Computed values

Task: estimate the r2SCAN result for Zr incorporated on the C sublattice (Zr(C)) in 3C-silicon carbide (space group No. 216).
Answer: Zr–Si nearest-neighbour bond length for charge +4 2.38 Å, zirconium displacement from the lattice site in the +4 charge state 1.06 Å, Zr–Si nearest-neighbour bond length for charge +3 2.39 Å, zirconium displacement from the lattice site in the +3 charge state 0.98 Å, Zr–C nearest-neighbour bond length for charge +2 2.20 Å and zirconium displacement from the lattice site in the +2 charge state 1.27 Å